At the r²SCAN+rVV10 level, the removal of one surface atom as ZrBr4(g) on hydroxylated monoclinic ZrO2(001), with 7.5 bridging OH per nm², after replacing 5.6 OH per nm² by Br (1.07 nm² cell) (remark: not checked against measurements; an upper bound) shows an energy of removal at the most favourable site found, using surface ligands where any are needed of 3.86 eV.
At the RPBE//r²SCAN+rVV10 level, the removal of one surface atom as Ir(g) on Ir(100) surface carrying 6.8 adsorbed bromine atoms per nm², with no termination before adsorption (1.18 nm² surface cell) (remark: not checked against measurements; an upper bound) shows an energy of removal at the most favourable site found, using surface ligands where any are needed of 6.76 eV.
At the r²SCAN+rVV10 level, the removal of one surface atom as AuF(g) on Au(111) surface carrying 27.5 adsorbed fluorine atoms per nm², with no termination before adsorption (0.87 nm² surface cell) (remark: not checked against measurements; a rebuilt layer, which a real surface needn't reach; an upper bound) shows an energy of removal at the most favourable site found, using surface ligands where any are needed of 3.62 eV.
According to r²SCAN+rVV10, the removal of one surface atom as SiF3(g) on initially bare 4H-SiC(11-20) slab + 14.9 F nm⁻² (1.07 nm² surface cell) (remark: not checked against measurements; a rebuilt layer, which a real surface needn't reach; an upper bound) has an energy of removal at the most favourable site found, using surface ligands where any are needed of 3.48 eV.
According to HSE06//r²SCAN+rVV10, the removal of one surface atom as SiF4(g) on pristine (2×2) adatom–rest-atom Si(111) slab after HF adsorption at 7.8 per nm² (1.53 nm² surface cell) (remark: not checked against measurements; a rebuilt layer, which a real surface needn't reach; an upper bound) has an energy of removal at the most favourable site found, using surface ligands where any are needed of 0.79 eV.
At the rev-vdW-DF2//r²SCAN+rVV10 level, the removal of one surface atom as TaO2(g) on cubic TaN(100) from a bare start, with 1.3 N per nm² substituted, each by 2 O (0.77 nm² surface cell) (remark: not checked against measurements; a rebuilt layer, which a real surface needn't reach; an upper bound; r2SCAN+rVV10's magnetism here may be an artefact; the starting surface has a lower form) shows an energy of removal at the most favourable site found, using surface ligands where any are needed of 9.55 eV.
According to r²SCAN+rVV10, the removal of one surface atom as GaCl3(g) on Cl-covered In0.5Ga0.5As(110) at a coverage of 16.5 Cl atoms/nm², starting from the clean surface (1.46 nm² surface cell) (remark: not checked against measurements; a rebuilt layer, which a real surface needn't reach; an upper bound; the alloy is an ordered stand-in) has an energy of removal at the most favourable site found, using surface ligands where any are needed of 0.84 eV.
At the rev-vdW-DF2//r²SCAN+rVV10 level, the removal of one surface atom as GaBr(g) on GaAs(110) slab with 6.7 HBr per nm² adsorbed on its originally bare surface (1.35 nm² surface cell) (remark: not checked against measurements; a rebuilt layer, which a real surface needn't reach; an upper bound) shows an energy of removal at the most favourable site found, using surface ligands where any are needed of 1.64 eV.